First-principles data

When TiNbVW (F-43m) is calculated with HSE, the volume is 15.8 Å³ per atom.